formula  system  functional  nearest-neighbor distance averaged over all atoms [angstrom]  vertical distance between the top and bottom atoms [angstrom]  substituent–host nearest-neighbor distance in the film [angstrom]
Ta₂O₅ (tantalum oxide)  slab model of the (010) surface, about 13 Å thick, with S for the outermost O  DFT-PBEsol  2.026  12.94  2.234